Simulation summary

ZnCd7SeTe7 in Pmm2 by DFT-HSE06 → enthalpy of formation -0.6 eV atom⁻¹
Mo2WCo3AlGe2 in Pm by DFT-HSE06 (remark: doubtful: it includes the strain energy of another functional's geometry) → enthalpy of formation 0.2 eV atom⁻¹
Ca3HfTiO7 in I4mm by DFT-r2SCAN → enthalpy of formation -3.4 eV atom⁻¹
Sc3CdIr4Rh4Al4 in P-43m by SevenNet-0 (machine-learned potential) → enthalpy of formation -0.9 eV atom⁻¹
TlRbSn2O3 in R-3m by DFT (LDA) (remark: doubtful: it includes the strain energy of another functional's geometry) → enthalpy of formation -1.3 eV atom⁻¹
AuSbS in C2/m by DFT-PBEsol → enthalpy of formation -0.1 eV atom⁻¹
Zr2HfS4Se2 in Cm by r²SCAN+D3(BJ) → enthalpy of formation -1.8 eV atom⁻¹
AgAlS2 in Pna21 by DFT-r2SCAN → enthalpy of formation -0.9 eV atom⁻¹